Calculations on a free-standing (100) slab of polar orthorhombic (Pca21) HfO$_2$ with 6 cation layers (1×2 surface cell, polar axis c, bare, 1 Al and 1 F replacing Hf and O respectively per 51 Å² cell, dopants in the outermost cation layer) with PBEsol on r²SCAN+rVV10 geometries (remark: the same calculation in r2SCAN+rVV10 missed its lab check; the doped film is only metastable with the dopants in the middle; includes a rearrangement of a face with the dopants in the middle) yield an energy change on moving Al from the slab center to the given site (negative if downhill) of -1.407 eV per Al.
With r²SCAN+rVV10, we obtain for a t-ZrO$_2$ (101) slab in vacuum (P42/nmc, 6 cation layers) (hkl for a, b, c = 3.6, 3.6, 5.2 Å, (1×2) lateral supercell, no adsorbates, 2 Al_Zr and 1 V_O in each 91 Å² surface cell, dopants in cation layer 1) (remark: this method missed its lab check) an energy change on moving Al from the slab center to the given site (negative if downhill) of -0.431 eV per Al.
Calculations on a substrate-free (0001) slab of 6 cation planes cut from hexagonal La$_2$O$_3$ (space group P-3m1) (subsurface-doped with 1 Al for La per 53 Å² cell (second cation layer), 2×2, clean, cell for indices 3.9 × 3.9 × 6.1 Å) with LDA on r²SCAN+rVV10 geometries (remark: the same calculation in r2SCAN+rVV10 missed its lab check) yield an energy change on moving Al from the slab center to the given site (negative if downhill) of -0.232 eV per Al.